Q: What does r2SCAN meta-GGA give for the (110) surface of ScPdCuSn (F-43m) (4.5 Å film)?
A: The mean nearest-neighbour (NN) spacing is 2.702 Å, the film thickness (nucleus to nucleus) is 2.487 Å and the shortest interatomic contact is 2.685 Å.